Calculated properties

Within r2SCAN+rVV10, a surface O atom (bonded to Ir, and to C of the adsorbate; 0.8 Å above the adsorbate-free surface's top heavy atom) beside intact adsorbed C2H2 on (2×2)-O_fcc/Ir(111) at θ_O = 0.25 (surface coverage 0.98 nm⁻²) (remark: a bond of the surface opens) is found to have a bond length O-Ir of 2.08 Å and a bond length O-C (to the adsorbate) of 1.26 Å.